corundum-type In2O3 (0001) surface, 9.7-Å-thick slab; DFT (PBEsol); ionization potential (IP) 6.56 eV; vs experimental value: In2O3 (Ia-3): ionisation energy 8.15 eV